Simulation summary

Compound & Symmetry & System & Functional & Volume [Å3/atom] \\
\hline
ordered Cd$_{0.8}$Hg$_{0.2}$S & R3m, #160 & at 8 GPa & r²SCAN & 23.0 \\
YAl2Ga2N5 & R3m & - & LDA & 11.9 \\
Pd$_{2}$AgAu & P2/m, #10 & - & BEEF-vdW & 17.1 \\
In2Al5N4As3 & R3m & - & HSE06 & 16.0 \\